Calculated properties

formula	symmetry	functional	magnetic moment [Bohr magnetons per atom]
NaSnP	P3m1	r²SCAN+rVV10	0.0
yttrium hafnium copper silicide (Y5HfCu6Si6)	P-31m	DFT-r2SCAN	0.0
thallium tantalum sulfide (TlTa2S4)	R-3m	r²SCAN+rVV10	0.0
actinium telluride (AcTe3)	Cmcm	r²SCAN+rVV10	0.0
magnesium fluorosilicate	R-3	DFT-r2SCAN	0.0
K4Nb3SbO12	R-3m	DFT-r2SCAN	0.0
lithium phosphide (Li5P2)	R-3m	DFT-r2SCAN	0.0
magnesium zinc germanide (MgZnGe)	P4/nmm	DFT-r2SCAN	0.0